Calculated properties

CCSD(T)//ωB97X-D3(BJ) run on the gas-phase dissociative electron attachment e⁻ + GaMe3(OH2) → GaMe2(OH2) + CH3⁻ (remark: not checked against measurements) finished: reaction threshold energy from thermochemistry at 0 K = 3.31 eV
r2SCAN-D4//ωB97X-D3(BJ) run on the gas-phase dissociative ionization e⁻ + In(NCO)2 → In(NCO)⁺ + NCO + 2 e⁻ (remark: not checked against measurements) finished: reaction threshold energy from thermochemistry at 0 K = 11.17 eV